First-principles data

[LDA] TlCdRhI6 in P312 (remark: doubtful: it includes the strain energy of another functional's geometry): formation energy = -0.68 eV/atom
[HSE06] Sr8PtAu in C2/m: formation energy = -0.37 eV/atom
[LDA] LaS2 in Immm (remark: doubtful: it includes the strain energy of another functional's geometry): formation energy = -1.94 eV/atom [measured: LaS2 (phase not stated): formation enthalpy = -145 kcal/mol (298 K)]
[PBEsol] HfTi2MoN4 in P3m1: formation energy = -1.42 eV/atom